DFT results

formula	space group	case	method	result
Sr2Zr3O8	C2/m	at 8 GPa	DFT-PBEsol	conduction-band effective mass 1.15 mₑ
ZrTaNbSb	No. 139	-	HISS	calculated band gap 0.00 eV